Calculations on In located at the Σ5 (001) twist grain boundary of bcc Mo (solute concentration at the boundary of 1 atom/0.99 nm²) with DFT (PBEsol) (remark: only its sign in r2SCAN was checked against measurements) yield a solute-induced change in the work of separation per solute atom in the Rice-Wang model, solute staying where cleavage leaves it (negative = embrittling) of -1.47 eV.
Calculations on Ta at the Σ13 (431)[$\bar{1}$11] STGB in fcc Cu (solute concentration at the boundary of 1 atom/0.98 nm²) with RPBE (remark: only its sign in r2SCAN was checked against measurements) yield a solute-induced change in the work of separation per solute atom in the Rice-Wang model, solute staying where cleavage leaves it (negative = embrittling) of 1.07 eV.